Computed values

1. 1T-niobium disulfide, -0.5% uniaxial deformation along [0001]: rev-vdW-DF2 volume 18.8 Å3/atom
2. RhPdNi₂Si₂ in P4mm: PBEsol volume 12.2 Å3/atom